Within TASK on r2SCAN geometries, C2/m β-Ga₂O₃ with 1.67% V substitution on the Ga sublattice (6.3×10²⁰ dopants/cm³) (ordered array of neutral impurities, 6 nearest-neighbor O, pure host's r2SCAN lattice, spin-orbit coupling neglected) (remark: not checked against measurements) is found to have a theoretical centroid of the third-lowest majority-spin gap impurity band relative to E_VBM of 3.47 eV, a theoretical bottom of the third-lowest majority-spin impurity band in the gap (above the valence band edge) of 3.47 eV, a theoretical top of the third-lowest majority-spin impurity band in the gap (above the valence band edge) of 3.47 eV, an electron filling of the third-lowest in-gap impurity band in the majority-spin channel of 0.0 %, a share on V of the third-lowest majority-spin impurity band in the gap of 89 % and a share on V's neighbors of the third-lowest majority-spin impurity band in the gap of 8 %.